{"formula": "elementary step Co(CO)* + * → Co* + CO* on Co(0001)", "xc": "rev-vdW-DF2", "stretched Co-O bond length in the TS geometry (bond breaking) [Å]": 2.92, "TS imaginary mode frequency with a frozen slab (absolute value) [1/cm]": 32, "net atomic Bader charges summed over the adsorbate in the transition state [e]": -0.31, "ΔE_ZPE‡ for the forward reaction [eV]": 0.00}